Simulation summary

Q: What does GFN1-xTB (tight binding) give for rock-salt SiC (space group Fm-3m)?
A: The ΔE (vs. R3m phase) is 169.7 meV/atom.

Task: estimate the PBEsol result for Sc$_5$Al$_2$P$_7$ (space group C2/m).
Answer: D(E) averaged from about 0.4 eV below to about 0.4 eV above E$_F$ 0.170 states/eV per atom

Task: estimate the PBEsol result for ordered In$_{0.6}$Ga$_{0.4}$P (space group R3m) (ε$_{biax}$ = -4.5% in the (0001) plane).
Answer: atomic volume 21.8 Å^3/atom

Q: What does AM05 give for ordered Hf$_{0.25}$Ti$_{0.75}$ (space group P4/mmm)?
A: The D(E) averaged from about 0.2 eV below to about 0.2 eV above E$_F$ is 1.702 states/eV per atom.

Task: estimate the PBE+U result for SrVMn$_2$O$_7$ (space group Pmmn).
Answer: unit-cell parameter a 5.411 Å, unit cell dimension b 10.58 Å and c lattice constant 5.558 Å

Task: estimate the PBE+D3(BJ) result for orthorhombic ZnSiN$_2$ (space group Pna2$_1$).
Answer: calculated minimum direct band gap 3.465 eV

Q: What does HSE06@PBE give for ordered In$_{0.25}$Ga$_{0.75}$Se$_{0.75}$S$_{0.25}$ (space group P3m1) (ε$_{biax}$ = -0.8% in the (0001) plane)?
A: The calculated E$_{gap}$ is 1.60 eV.

Q: What does PBE give for ordered BaZr$_{0.5}$Ti$_{0.5}$O$_3$ (space group P4/mmm) (-2.25% biaxial strain parallel to (001), zero out-of-plane strain)?
A: The mean nearest-neighbour (NN) spacing is 2.167 Å, the shortest Zr–X distance (X in the first shell) is 2.072 Å and the longest center-to-vertex distance in the Zr coordination polyhedron is 2.075 Å.